crystal & case & theory & remark & ¹⁷O quadrupole coupling constant (C_Q) [MHz] \\
\hline
amorphous InGaZnO4 (cooled at 3 K/ps) & O atom (bonded to 1 In and 2 Ga; 2.71 Å from the defect) at interstitial H (charge -1; as a hydroxyl; nearest metals Ga at 2.2 Å, In at 2.5 Å, Zn at 2.6 Å, Ga at 2.7 Å and Ga at 2.8 Å) & LAK on r2SCAN geometries & such values missed their lab check; a learned potential made the glass; it may ionize in a larger cell; metals trap two of the electrons, and in HSE06 such forms are almost never as stable as charge +1; includes a lasting rearrangement of the glass & 5.80 \\